First-principles data

| formula | space group | system | functional | result |
|---|---|---|---|---|
| Sr<sub>2</sub>CaBN<sub>3</sub> | No. 123 | carbon replacing nitrogen (CN), site 2h at 0.5 0.5 0.34 | r²SCAN with HSE06 band edges | ε(1-/0) − E<sub>v</sub> 0.00 eV; E<sub>c</sub> − ε(1-/0) 1.70 eV |
| Cd<sub>4</sub>BeSe<sub>5</sub> | No. 82 | fluorine replacing selenium (FSe), site 8g at 0.09 0.82 0.78 | r²SCAN+rVV10 with HSE06 band edges | ε(1-/1+) − E<sub>v</sub> 1.41 eV; E<sub>c</sub> − ε(1-/1+) 0.56 eV |